AgZn2InTe4 in I-4 was studied in HSE, where its calculated minimum direct band gap equals 1.34 eV.
PtSi2O6 in P-1, triclinic was studied in r2SCAN+rVV10, where its calculated minimum direct band gap equals 2.49 eV.
HfTi2O5 in Cmcm was studied in HSE, where its calculated minimum direct band gap equals 2.24 eV and its density equals 5.81 g/cc.
BaV4O10·4H2O in P-1, triclinic was studied in r2SCAN+U, where its calculated minimum direct band gap equals 1.81 eV.